Calculated properties

Compound & Space group & System & Method & Remark & Result \\
\hline
InGaZnO4 with an amorphous structure & - & Zn atom (neighbours O at 1.95, 1.95, 1.98 and 2.02 Å; nearest metal In at 2.97 Å; 3.88 Å from the defect) at interstitial H (charge +1; as a hydroxyl; nearest metals Zn at 2.3 Å, Zn at 2.6 Å, Zn at 2.6 Å, Zn at 2.7 Å and Ga at 2.8 Å) & LAK ΔSCF on r2SCAN geometries & not checked against measurements; a learned potential made the glass; without the cell's charged background, about 0.2 eV higher per unit of positive charge & core-level Zn 2p binding-energy shift (relative to its element's mean in the defect-free film) 0.18 eV \\
amorphous indium-zinc oxide (1:3 In:Zn) & - & nearest metal to an H on metal at interstitial H (charge -1) & HSE06 ΔSCF on r2SCAN geometries & not checked against measurements; a learned potential made the glass; without the cell's charged background, about 0.2 eV higher per unit of positive charge; some sites include a lasting rearrangement of the glass; most sites probably have a lower form & core-level Zn 2p binding-energy shift (relative to its element's mean in the defect-free film, mean over 15 sites where that is Zn) 0.08 eV; core-level Zn 2p binding-energy shift (relative to its element's mean in the defect-free film, lowest of 15 sites where that is Zn) -0.30 eV; core-level Zn 2p binding-energy shift (relative to its element's mean in the defect-free film, highest of 15 sites where that is Zn) 0.33 eV; core-level Zn 2p binding-energy shift (relative to its element's mean in the defect-free film, mean over the 10 sites where it's bonded to 3 O and 1 H) 0.18 eV; core-level Zn 2p binding-energy shift (relative to its element's mean in the defect-free film, mean over the 4 sites where it's bonded to 4 O and 1 H) -0.08 eV \\
wurtzite ZnO & P63mc & vacancy of O, charge 0, atom: Zn with 3 O at 2.00 Å, 1.7 Å from the defect & PBEsol ΔSCF on r2SCAN geometries & such values missed their lab check, which had only other elements & core-level Zn 2p binding-energy shift (relative to the perfect crystal) 0.40 eV \\
amorphous Ga-Zn oxide (Ga:Zn = 1:5) & - & Zn atom (with a share of the trapped electrons; neighbours O at 2.05, 2.07 and 2.21 Å; nearest metal Zn at 2.50 Å; 2.33 Å from the defect) at interstitial H (charge -1; as a hydroxyl; nearest metals Zn at 2.3 Å, Zn at 2.4 Å, Ga at 2.5 Å, Zn at 2.5 Å and Zn at 2.6 Å) & HSE06 ΔSCF on r2SCAN geometries & not checked against measurements; a learned potential made the glass; it may ionize in a larger cell; metals trap two of the electrons, and in HSE06 such forms are almost never as stable as charge +1; includes a lasting rearrangement of the glass; without the cell's charged background, about 0.2 eV higher per unit of positive charge & core-level Zn 2p binding-energy shift (relative to its element's mean in the defect-free film) -0.19 eV \\